With HSE06, we obtain for a V_P[0] center (site 2 of 2) in monoclinic In₅P₂Sb₃ in Cm (simulation box of 40 atoms) a theoretical HOMO-LUMO energy gap ΔEHL of 0.000 eV.

With sX-LDA, we obtain for As substituting for Se in Zn2OSe in I-42d (1 in 8) a theoretical HOMO-LUMO energy gap ΔEHL of 0.465 eV, a net spin magnetic moment per cell of 1 μB and a maximum atom-resolved spin moment of 0.338 μB.

With HSE06, we obtain for Ru substituting for Si in ilmenite-type ZnSiO3 in R-3 (1 in 8) a theoretical HOMO-LUMO energy gap ΔEHL of 2.358 eV, a net spin magnetic moment per cell of 2 μB and a maximum atom-resolved spin moment of 1.331 μB.

Calculations on Ir substituting for Mg in wurtzite MgTe in P63mc (2.78% Ir) with r2SCAN yield a theoretical HOMO-LUMO energy gap ΔEHL of 1.019 eV.

Calculations on a Na_Ti center in baddeleyite-type TiO₂ in P2₁/c (1 in every 8 substituted) with HSE06 yield a theoretical HOMO-LUMO energy gap ΔEHL of 1.607 eV, a net spin magnetic moment per cell of 3 μB and a maximum atom-resolved spin moment of 0.728 μB.

With OFR2, we obtain for a neutral Ga-on-As antisite (site 1 of 3) in Ga3As2Sb in P-4m2 (24-atom cell) a theoretical HOMO-LUMO energy gap ΔEHL of 0.000 eV.

With PBEsol, we obtain for an As_O center (3-fold site) in cotunnite HfO₂ (1 in every 16 substituted) a theoretical HOMO-LUMO energy gap ΔEHL of 0.384 eV.

Calculations on a V_Rb[0] center in triclinic RbCrI₃ in P-1 (simulation box of 30 atoms) with ωB97X (remark: doubtful) yield a theoretical HOMO-LUMO energy gap ΔEHL of 4.703 eV.

With LDA, we obtain for a S_Te center (site 4 of 5) in monoclinic Sn₃Ge₄Se₂Te₅ in Cm (20% S doping) a theoretical HOMO-LUMO energy gap ΔEHL of 0.048 eV.

Calculations on a Ti_Pt[0] center in tetragonal Ti₂Pt₂InSb in I-42d (simulation box of 24 atoms) with HSE06 yield a theoretical HOMO-LUMO energy gap ΔEHL of 0.178 eV, a net spin magnetic moment per cell of 4 μB and a maximum atom-resolved spin moment of 1.330 μB.

With r2SCAN0, we obtain for a Pb_Ga center (site 2 of 2) in monoclinic CaGa₄O₇ in C2/c (1 in every 8 substituted) a theoretical HOMO-LUMO energy gap ΔEHL of 2.002 eV, a net spin magnetic moment per cell of 1 μB and a maximum atom-resolved spin moment of 0.220 μB.

Calculations on a P_O center (3-fold site) in monoclinic Y₂ScAlO₆ in C2/m (1 in every 36 substituted) with PBEsol0 yield a theoretical HOMO-LUMO energy gap ΔEHL of 2.399 eV, a net spin magnetic moment per cell of 1 μB and a maximum atom-resolved spin moment of 0.391 μB.

Calculations on a Biᵢ[0] center in orthorhombic LiSrBi in Pnma (simulation box of 24 atoms) with HSE06 yield a theoretical HOMO-LUMO energy gap ΔEHL of 0.000 eV.

Calculations on a Zn_Hg center in zinc-blende HgSe in F-43m (1 in every 16 substituted) with HSE06 yield a theoretical HOMO-LUMO energy gap ΔEHL of 0.000 eV.

Calculations on a Bi_As center in trigonal BaHfAs₂O₈ in P-3 (1 in every 6 substituted) with HSE06 yield a theoretical HOMO-LUMO energy gap ΔEHL of 3.573 eV.

Calculations on a Te_Sn center in chalcopyrite CdSnAs₂ (1 in every 8 substituted) with mBEEF yield a theoretical HOMO-LUMO energy gap ΔEHL of 0.000 eV.

With PBEsol, we obtain for a V_As[0] center (site 1 of 2) in orthorhombic Ga₂PAs in Pmc2₁ (simulation box of 32 atoms) a theoretical HOMO-LUMO energy gap ΔEHL of 0.000 eV.

With PBEsol, we obtain for an Ag_Mg center in trigonal MgYCuP₂ in P3m1 (1 in every 9 substituted) a theoretical HOMO-LUMO energy gap ΔEHL of 0.000 eV.

Calculations on Hf substituting for Ga (site 2 of 2) in γ-GaSe in R3m (1 in 14) with rVV10 (remark: doubtful: this method may have relaxed the cell to another structure than the given one) yield a theoretical HOMO-LUMO energy gap ΔEHL of 0.000 eV.

Calculations on a V_O[0] center (site 3 of 4) in monoclinic Ba₂YB₂O₆Cl in P2₁/m (simulation box of 48 atoms) with DD-r2SCANH yield a theoretical HOMO-LUMO energy gap ΔEHL of 4.330 eV.

With PBEsol, we obtain for a Ge_P center in hexagonal SrAgP in P6₃/mmc (1 in every 8 substituted) a theoretical HOMO-LUMO energy gap ΔEHL of 0.000 eV.

With rev-vdW-DF2, we obtain for an Inᵢ[0] center in trigonal In₂TeSe in P-3m1 (simulation box of 32 atoms) a theoretical HOMO-LUMO energy gap ΔEHL of 0.000 eV.

With PBEsol, we obtain for a Pt_Ga center in zinc-blende GaP in F-43m (1 in every 27 substituted) a theoretical HOMO-LUMO energy gap ΔEHL of 0.000 eV.

Calculations on C substituting for N (site 2 of 2) in B5N4P in I-4m2 (12.5% C) with r2SCAN yield a theoretical HOMO-LUMO energy gap ΔEHL of 0.000 eV and a theoretical maximum gap around the Fermi energy of 0.208 eV.